First-principles data

With DFT (PBEsol), we obtain for monoclinic TiHfLaKO$_6$ (Pm, monoclinic) (1 + 1 superlattice) a mean Ti–neighbor distance (6 nearest neighbors) of 1.981 angstrom and a mean Hf–neighbor distance (6 nearest neighbors) of 2.048 angstrom.
Calculations on orthorhombic Ta$_2$TiHfN$_4$ (Pmm2, orthorhombic) (1 + 1 superlattice) with DFT (PBE) yield a mean Ti–neighbor distance (6 nearest neighbors) of 2.212 angstrom.